SrSn3Te4 (space group R-3m) by r2SCAN+rVV10 -> bulk modulus 44 GPa
Zr2Ta3Ge4 (space group P2_1/c) by DFT (r2SCAN) -> bulk modulus 174 GPa